Calculated properties

## Pb3ZrTi2O9 (Pmm2), +0.75% [100] uniaxial strain
MACE-MPA-0 (machine-learned potential) results
remark: doubtful: it relaxed to a cell whose proportions differ from the given one's by over 8%
energy relative to the unstrained structure: 0.259 meV atom⁻¹
uniaxial stress (tension positive): 0.741 GPa

## Li2Pt7Pd7 (Cm), +0.8% biaxial strain parallel to (010)
PET-OMat-S (machine-learned potential) results
energy relative to the unstrained structure: 1.682 meV atom⁻¹
mean in-plane stress (negative in compression): 2.204 GPa

## Ga2NP (P3m1), +3% biaxial strain in the (0001) plane
SevenNet-l3i5 (machine-learned potential) results
energy relative to the unstrained structure: 15.19 meV atom⁻¹
mean in-plane stress (negative in compression): 5.013 GPa

## LaSb2 (Cmcm), -1% biaxial strain parallel to (001)
CHGNet 0.3.0 (machine-learned potential) results
remark: doubtful: it relaxed to a cell whose proportions differ from the given one's by over 8%
energy relative to the unstrained structure: 0.991 meV atom⁻¹
mean in-plane stress (negative in compression): -0.530 GPa